Simulation summary

At the r2SCAN+rVV10 level, SrS2 (space group I4/mcm) shows a binding energy of the indirect exciton with lattice screening of 0.1034 eV, a ground-state exciton binding energy including lattice screening of 0.1034 eV, a radius of the lowest excitonic state with phonon screening of 8.7 Å, a phonon energy at which the cumulative ionic screening reaches 90% of its total of 30 meV and a relative drop in exciton E_b due to ionic polarisation (lowest state, direct or indirect) of 41 %. According to r2SCAN+rVV10, sodium bismuth sulfide (space group No. 166) has a binding energy of the indirect exciton with lattice screening of 0.0059 eV, a ground-state exciton binding energy including lattice screening of 0.0059 eV, a radius of the lowest excitonic state with phonon screening of 29.6 Å, a phonon energy at which the cumulative ionic screening reaches 90% of its total of 35 meV and a relative drop in exciton E_b due to ionic polarisation (lowest state, direct or indirect) of 91 %.